Simulation summary

Calculations on HgCr5Se8 (C2/m) with r2SCAN yield a resistivity–mean free path product along the worst axis of 184 ×10⁻¹⁶ Ω m² and a transport spin polarization of 100 %.

With r2SCAN, we obtain for Ti2CrB6 (P6/mmm) a resistivity–mean free path product along the worst axis of 22.3 ×10⁻¹⁶ Ω m² and a transport spin polarization of 2 %.

With r2SCAN+rVV10, we obtain for BiTeSe4 (P2/m) a resistivity–mean free path product along the worst axis of 29.8 ×10⁻¹⁶ Ω m².

Calculations on Zr4Nb2C3S3 (C2/c) with r2SCAN yield a resistivity–mean free path product along the worst axis of 43.4 ×10⁻¹⁶ Ω m².

Calculations on LaSc2Rh (P4/mmm) with r2SCAN yield a resistivity–mean free path product along the worst axis of 41.1 ×10⁻¹⁶ Ω m².

With r2SCAN, we obtain for La2MgAl (Imm2) a resistivity–mean free path product along the worst axis of 25.5 ×10⁻¹⁶ Ω m² and a transport spin polarization of -2 %.

Calculations on Zr2InGa2 (P4/mbm) with r2SCAN yield a resistivity–mean free path product along the worst axis of 44.2 ×10⁻¹⁶ Ω m².

Calculations on HfCd (P4/nmm) with r2SCAN yield a resistivity–mean free path product along the worst axis of 19.2 ×10⁻¹⁶ Ω m².

With r2SCAN, we obtain for TiMoSn (I4/mmm) a resistivity–mean free path product along the worst axis of 627 ×10⁻¹⁶ Ω m².

Calculations on Pt6Cu5P (C2/m) with r2SCAN yield a resistivity–mean free path product along the worst axis of 15.7 ×10⁻¹⁶ Ω m².

With r2SCAN, we obtain for Mg3HfFe8 (R3m) a resistivity–mean free path product along the worst axis of 16.3 ×10⁻¹⁶ Ω m² and a transport spin polarization of 72 %.

Calculations on La3MgO (Cmmm) with r2SCAN+rVV10 yield a resistivity–mean free path product along the worst axis of 24.5 ×10⁻¹⁶ Ω m².